First-principles data

## gas-phase dissociation SiMeCl3⁺ → SiMeCl2⁺ + Cl
ωB97M-V//ωB97X-D3(BJ) results
remark: not checked against measurements
0 K dissociation energy: 1.27 eV

## gas-phase dissociation Si(NMe2)3(NEtMe)⁺ → Si(NMe2)3 + NEtMe⁺ (rearranged)
ωB97M-V//ωB97X-D3(BJ) results
remark: not checked against measurements
0 K dissociation energy: 2.25 eV